First-principles data

A 2D slab of InSb$_{2}$Te$_{4}$ (R$\bar{3}$m, rhombohedral) (layer count 2) was studied in DFT-LDA (remark: doubtful), where its cleavage energy equals 0.5 J/m^2.
Within HISS, the (100) face of ScMo$_{5}$ (Cmmm, orthorhombic) (t$_{film}$ = 11.1 Å) (remark: doubtful: it includes the strain energy of another functional's geometry) is found to have a specific surface energy of 2.8 J/m^2.